Computed values

* monoclinic KSrSiTe3 (P21/c): DFT-r2SCAN energy of formation -1.11 eV per atom
* triclinic GeAs (P-1): DFT-r2SCAN energy of formation -0.03 eV per atom
* Ca3MnFe12Ti16O48 (Fmm2): r2SCAN+U energy of formation -2.73 eV per atom
* triclinic La16Ni7CrO24F16 (P-1): r2SCAN+U energy of formation -3.39 eV per atom